DFT-r2SCAN run on InPtPd6 [C2/m] finished: real dielectric function ε1(633 nm) = -13, Im(ε) at 633 nm = 19
DFT-r2SCAN run on Fe2TiZr [P4/mmm] finished: real dielectric function ε1(633 nm) = 3.1, Im(ε) at 633 nm = 19